Simulation summary

transition state of the gas-phase oxidative addition Pt(CH3)2(cod) + H2S → PtH(CH3)2(cod)(SH), singlet path; cod: 1,5-cyclooctadiene
functional: ωB97X-D3(BJ)
S···H separation in the bond undergoing cleavage: 1.59 angstrom
Mayer bond order of the breaking S–H bond: 0.52
d(Pt–S) of the forming bond: 2.46 angstrom
Mayer's bond order for the nascent platinum-sulfur bond: 0.58
d(Pt–H) of the forming bond: 1.67 angstrom
Mayer's bond order for the nascent platinum-hydrogen bond: 0.48